First-principles data

Task: estimate the PBE result for a 2D form of ZrS<sub>2</sub>.
Answer: electron affinity 5.31 eV

Q: What does HSE06@PBE give for the (11-20) facet of CaPbS<sub>2</sub> in R-3m, no. 166 (4.1 Å film)?
A: The electron affinity is 2.12 eV.